Simulation summary

wurtzite GaN in P63mc, Al on Ga's site next to Ca on Ga's site, charge 0, spin 1/2, about C1 symmetry, nucleus: Ga with 4 N at 1.93 to 1.96 Å, 1.96 Å from the atom with the most spin
functional: PBEsol on HSE06 geometries
remark: the isotropic part lacks core polarization
A_iso(⁶⁹Ga): -55.1 MHz
b(⁶⁹Ga) (axial hf term, A∥ = a + 2b): 2.34 MHz

dissociation of Mo(NH3)Br* into MoBr* and NH3* on Mo/N-terminated β-Mo2N(001)
functional: harmonic transition-state theory on r2SCAN+rVV10//rev-vdW-DF2
remark: the same calculation in rev-vdW-DF2 missed its lab check on barriers; the program warned about an electronic state
log10 of the reverse rate constant in s⁻¹ at 300 °C, per site at unit coverages: 7.5

one aluminum atom adsorbed on a 1T-phase HfSe2 monolayer
functional: transition-state theory on r2SCAN+rVV10
remark: this method missed its lab check on barriers; may depend on the cell and k-mesh
k_hop per path along the easiest direction (T = 25 °C): 3.7e+09 s⁻¹
k_hop per path along the easiest direction (T = 100 °C): 1.4e+10 s⁻¹
k_hop per path along the easiest direction (T = 250 °C): 6.7e+10 s⁻¹

NH2 adsorbed on Rh(211) precovered with 1.7 (EtCp) per nm², 1.78 nm² cell
functional: rev-vdW-DF2
remark: this method missed its lab check on clean surfaces
reaction energy of formation from gaseous NH3 and gaseous H2: -0.90 eV